DFT results

At the r2SCAN level, a freestanding 0.72 nm (100) film of NiAl (nickel monoaluminide) (space group #221) (5 atomic layers, Al-terminated on both sides, T = 300 K, transport along [011]) (remark: not checked against measurements; magnetic here, unlike the bulk, perhaps spuriously; another spin state competes) shows a percentage of ballistic conductance carried by majority-spin electrons of 60 %.